First-principles data

| Formula | Symmetry | Case | Method | Remark | Reciprocal of the direction-averaged inverse hole effective mass [mₑ] |
|---|---|---|---|---|---|
| ZrTiGe4O12 | C2 | +2.4% shear strain between [001] and [010] | DFT-PBE | doubtful | 2.570 |
| Ge$_{4}$N$_{8}$SiSn | R3m | - | DFT-PBE | - | 0.835 |